HSE06 run on V_O with added H near the a-SiO2/a-InGaZnO4 interface (model 2), 3.4 Å into the a-InGaZnO4 from interface 2 (remark: one site in one model; a metastable level; the glass itself may hold the carrier; the passivant doesn't stay bonded at the defect; includes a wider rearrangement of the stack; this method missed its lab check) finished: transition level above valence band of amorphous InGaZnO4 (+2/+1) = 1.76 eV